First-principles data

bare W(110), reaction Hf(NMe2)4 → C8H23HfN4* + H* (by C-H scission; Hf(NMe2)4 = tetrakis(dimethylamido)hafnium) at a full inhibitor layer of iodoethane (bound by EtI → C2H4* + I* + ½ H2; 2.7 per nm²), less one molecule per cell,, 1.48 nm² cell by r2SCAN+rVV10 (remark: the inhibitors move aside, over an unknown barrier; the reference layer relaxed to a lower form) → transition-state Bader charge of the reacting W atom 0.25 e, transition-state Bader charge of the reacting C atom 0.07 e, transition-state Bader charge of the reacting H atom -0.15 e
α-cristobalite SiO2(101) with 4.9 Q3 silanols (single Si-OH) per nm², reaction O-WCl4* + GeH4 → O-WHCl3* + GeH3Cl (ligand swap with a co-reactant; following O-H* + WCl5 → O-WCl4* + HCl; the grafted W is bonded to one O and one OH of the surface), 1.63 nm² simulation cell by r2SCAN+rVV10 → transition-state Bader charge of the reacting W atom 2.37 e, transition-state Bader charge of the reacting Cl atom -0.56 e, transition-state Bader charge of the reacting Ge atom 1.46 e, transition-state Bader charge of the reacting H atom -0.38 e
clean TiN (100) facet, reaction WF6 → WF5* + F*, 1.16 nm² periodic slab model by r2SCAN+rVV10 → transition-state Bader charge of the reacting W atom 2.53 e, transition-state Bader charge of the reacting F atom -0.73 e
bare Co(0001) slab, reaction WCl5 → WCl4* + Cl*, 0.84 nm² periodic slab model by r2SCAN+rVV10 → transition-state Bader charge of the reacting W atom 1.57 e, transition-state Bader charge of the reacting Cl atom -0.57 e